amorphous InGaZnO4 (a-InGaZnO4), Zn atom (bonded to 4 O; 3.96 Å from the defect) at an O vacancy (charge +2; the missing O was bonded to 2 In and 1 Zn; nearest metals In at 2.0 Å, In at 2.1 Å, Zn at 2.8 Å, Zn at 3.5 Å and Ga at 3.6 Å) | r²SCAN (remark: such values missed their lab check; a learned potential made the glass; includes a lasting rearrangement of the glass) | quadrupole coupling C_Q of ⁶⁷Zn 32.6 MHz | field-gradient asymmetry η 0.48